Computed values

We ran HISS on sodium in an interstitial position in α-quartz O2Si (total spin moment of 0 μB in the +1 charge state and 1 μB in the 0 charge state) (remark: one charge is never the lowest (negative U); from an extrapolated curve; such values missed their lab check) and found that its relaxation energy in charge state 0, from the equilibrium geometry of charge state +1 is 3.34 eV.
When carbon in an interstitial position in baddeleyite-type HfO2 (spin-polarized, total moment 0 μB at charge state +4 and 1 μB at charge state +3, not the lowest-energy structure but a metastable one at charge state +3) is calculated with HSE06 (remark: one charge is never the lowest (negative U); from an extrapolated curve; such values missed their lab check), the relaxation energy in charge state +3, from the equilibrium geometry of charge state +4 is 1.04 eV and the Huang–Rhys factor in charge state +3, starting from the geometry of charge state +4 is 31.
When carbon on the silicon site neighboring hydrogen in an interstitial position in beta-N4Si3 (space group P63/m) (total spin moment of 0 μB in the +1 charge state and 1 μB in the 0 charge state) is calculated with HISS (remark: one charge is never the lowest (negative U); such values missed their lab check), the relaxation energy in charge state +1, from the equilibrium geometry of charge state 0 is 1.30 eV and the relaxation energy in charge state 0, from the equilibrium geometry of charge state +1 is 1.08 eV.
We ran HSE06 on rhenium on the silicon site in 4H-CSi (space group P63mc) (at a cubic (k) Si lattice site, total spin moment 1 μB in the +2 charge state and 2 μB in the +1 charge state) (remark: such values missed their lab check) and found that its relaxation energy in charge state +2, from the equilibrium geometry of charge state +1 is 0.33 eV, its Huang–Rhys factor in charge state +2, starting from the geometry of charge state +1 is 3.8, its effective vibrational energy ħΩ of the charge +2 state along the +2/+1 configuration coordinate is 78 meV, its relaxation energy in charge state +1, from the equilibrium geometry of charge state +2 is 0.33 eV, its Huang–Rhys factor in charge state +1, starting from the geometry of charge state +2 is 3.9 and its effective vibrational energy ħΩ of the charge +1 state along the +2/+1 configuration coordinate is 79 meV.
We ran HISS on Ti on Ge's site in diamond-cubic Ge (space group Fd-3m) (net spin 0 μB at charge 0 and 1 μB at charge -1) (remark: such values missed their lab check) and found that its relaxation energy in charge state 0, from the equilibrium geometry of charge state -1 is 0.04 eV, its Huang–Rhys factor in charge state 0, starting from the geometry of charge state -1 is 2.4, its effective vibrational energy ħΩ of the charge 0 state along the 0/-1 configuration coordinate is 17 meV, its relaxation energy in charge state -1, from the equilibrium geometry of charge state 0 is 0.04 eV, its Huang–Rhys factor in charge state -1, starting from the geometry of charge state 0 is 2.4 and its effective vibrational energy ħΩ of the charge -1 state along the 0/-1 configuration coordinate is 16 meV.
We ran r2SCAN on nitrogen on the oxygen site neighboring an oxygen vacancy in GaInO4Zn (space group P2/m) (two O sites in an ordered cation arrangement, one with 2 Ga + 2 Zn neighbours (mean distance 2.03 Å), the other with 3 In + 1 Zn (mean distance 2.12 Å), net moment of 0 μB in charge state +3 and 1 μB in charge state +2) (remark: one charge is never the lowest (negative U); a lower electronic state was found; the pair isn't bound at some charges; an unsure charge correction; one charge would lose its carrier to a band; from an extrapolated curve; such values missed their lab check) and found that its relaxation energy in charge state +2, from the equilibrium geometry of charge state +3 is 4.85 eV.
We ran DD-r2SCAN on Ni on C's site in C (space group Fd-3m) (net spin 3 μB at charge -1 and 2 μB at charge -2) (remark: such values missed their lab check) and found that its relaxation energy in charge state -1, from the equilibrium geometry of charge state -2 is 0.22 eV, its Huang–Rhys factor in charge state -1, starting from the geometry of charge state -2 is 4.9, its effective vibrational energy ħΩ of the charge -1 state along the -1/-2 configuration coordinate is 45 meV, its relaxation energy in charge state -2, from the equilibrium geometry of charge state -1 is 0.19 eV, its Huang–Rhys factor in charge state -2, starting from the geometry of charge state -1 is 4.3 and its effective vibrational energy ħΩ of the charge -2 state along the -1/-2 configuration coordinate is 44 meV.
We ran HISS on lithium on the zirconium site in monoclinic O2Zr (space group P21/c) (total spin moment of 0 μB in the -1 charge state and 1 μB in the -2 charge state) (remark: one charge is never the lowest (negative U); from an extrapolated curve; such values missed their lab check) and found that its relaxation energy in charge state -1, from the equilibrium geometry of charge state -2 is 3.81 eV and its relaxation energy in charge state -2, from the equilibrium geometry of charge state -1 is 4.54 eV.
When a single vacancy neighboring chlorine in an interstitial position in Si-I (total spin moment of 1 μB in the +2 charge state and 0 μB in the +1 charge state) is calculated with HISS (remark: may be a broken-symmetry spin state; such values missed their lab check), the relaxation energy in charge state +2, from the equilibrium geometry of charge state +1 is 0.15 eV, the Huang–Rhys factor in charge state +2, starting from the geometry of charge state +1 is 9.8, the effective vibrational energy ħΩ of the charge +2 state along the +2/+1 configuration coordinate is 16 meV, the relaxation energy in charge state +1, from the equilibrium geometry of charge state +2 is 0.17 eV, the Huang–Rhys factor in charge state +1, starting from the geometry of charge state +2 is 9.7 and the effective vibrational energy ħΩ of the charge +1 state along the +2/+1 configuration coordinate is 17 meV.
When a gallium–nitrogen divacancy in hexagonal GaN (total spin moment of 1 μB in the +1 charge state and 0 μB in the 0 charge state) is calculated with HSE06 (remark: such values missed their lab check), the relaxation energy in charge state +1, from the equilibrium geometry of charge state 0 is 0.55 eV, the Huang–Rhys factor in charge state +1, starting from the geometry of charge state 0 is 13, the effective vibrational energy ħΩ of the charge +1 state along the +1/0 configuration coordinate is 35 meV, the relaxation energy in charge state 0, from the equilibrium geometry of charge state +1 is 0.65 eV, the Huang–Rhys factor in charge state 0, starting from the geometry of charge state +1 is 15 and the effective vibrational energy ħΩ of the charge 0 state along the +1/0 configuration coordinate is 38 meV.
When palladium on the silicon site in zincblende GeSi (ordered-alloy cell, N↑ − N↓ equivalent to 1 μB with defect charge -1 and 0 μB with defect charge -2) is calculated with DD-r2SCAN (remark: the spin is unsure; such values missed their lab check), the relaxation energy in charge state -1, from the equilibrium geometry of charge state -2 is 0.15 eV, the Huang–Rhys factor in charge state -1, starting from the geometry of charge state -2 is 13, the effective vibrational energy ħΩ of the charge -1 state along the -1/-2 configuration coordinate is 12 meV, the relaxation energy in charge state -2, from the equilibrium geometry of charge state -1 is 0.10 eV, the Huang–Rhys factor in charge state -2, starting from the geometry of charge state -1 is 12 and the effective vibrational energy ħΩ of the charge -2 state along the -1/-2 configuration coordinate is 9 meV.
We ran HSE06 on germanium on the nitrogen site in wurtzite AlN (total spin moment of 3 μB in the +2 charge state and 2 μB in the +1 charge state) (remark: such values missed their lab check) and found that its relaxation energy in charge state +2, from the equilibrium geometry of charge state +1 is 0.73 eV, its Huang–Rhys factor in charge state +2, starting from the geometry of charge state +1 is 15, its effective vibrational energy ħΩ of the charge +2 state along the +2/+1 configuration coordinate is 39 meV, its relaxation energy in charge state +1, from the equilibrium geometry of charge state +2 is 0.77 eV, its Huang–Rhys factor in charge state +1, starting from the geometry of charge state +2 is 16 and its effective vibrational energy ħΩ of the charge +1 state along the +2/+1 configuration coordinate is 40 meV.